First-principles data

rhombohedral Co7Mo3Nb2Ti (space group R3m) | PBEsol | net magnetic moment μ 0.05 Bohr magnetons per atom
VSe2, 2D sheet, in-plane ε_xx = ε_yy = +2% | HSE06 | net magnetic moment μ 0.33 Bohr magnetons per atom
trigonal TaHfVS6 (space group P3m1), -1% [1-100] uniaxial strain | PBE+D3(BJ) | net magnetic moment μ 0.12 Bohr magnetons per atom
NiO (space group Pmn21), on the lattice of SnO | LDA | net magnetic moment μ 0.00 Bohr magnetons per atom
orthorhombic TaCrO4 (space group Cmmm), -3% isotropic strain within the (001) plane | r2SCAN | net magnetic moment μ 0.50 Bohr magnetons per atom
tetragonal Zn10NiLa2 (space group I4/mmm) | PBE | net magnetic moment μ 0.00 Bohr magnetons per atom
orthorhombic VLaO3, +1% isotropic strain within the (001) plane | LDA | net magnetic moment μ 0.40 Bohr magnetons per atom
trigonal CoCu2O2F (space group P-3m1) | PBE+U | net magnetic moment μ 0.33 Bohr magnetons per atom
Ta2Cr3NbC6 (space group Pmmm), -0.75% uniaxial strain along [010] | PBEsol | net magnetic moment μ 0.51 Bohr magnetons per atom
VTe2, 2D sheet | LDA | net magnetic moment μ 0.15 Bohr magnetons per atom
orthorhombic Ni9FeMn2 (space group Cmmm), +2% isotropic strain within the (001) plane | LDA | net magnetic moment μ 1.13 Bohr magnetons per atom
tetragonal PaCl4 (space group I41/amd) | r2SCAN | net magnetic moment μ 0.20 Bohr magnetons per atom
orthorhombic NiCoFe4 (space group Amm2), shear strain of +2.25% between the [010] and [100] directions | PBEsol | net magnetic moment μ 2.17 Bohr magnetons per atom
Co2Fe2Ru2O9 (space group P-3c1) | PBE+U | net magnetic moment μ 0.00 Bohr magnetons per atom
tetragonal NiFe7 (space group P4/mmm), shear strain of +3% between the [110] and [001] directions | PBE | net magnetic moment μ 2.22 Bohr magnetons per atom
monoclinic Co2FeMn (space group P2/m) | PBE | net magnetic moment μ 2.20 Bohr magnetons per atom